Calculations on Mn5Ti3O12 [P1] with r2SCAN+U yield a computed band gap of 1.24 eV.
With r2SCAN+U, we obtain for Li2CoO3 [P21/m] a net moment of 0.00 μB/atom.